Compound; Theory; Length of the first reactant's tungsten–chlorine bond undergoing reaction [Å]; MBO of the reacting W–Cl bond in reactant 1; Hirshfeld charge of W in the first reactant [e]; Reacting Al-C bond distance in reactant 2 [Å]; Mayer bond order (MBO) of the reactive Al–C bond in the second reactant; Hirshfeld partial charge on the Al atom of the second reactant [e]
gas-phase ligand exchange between WO(CH3)3Cl and Al(CH3)3 to form WO(CH3)4 and Al(CH3)2Cl; ωB97X-D3(BJ); 2.30; 1.06; 0.70; 1.96; 1.05; 0.59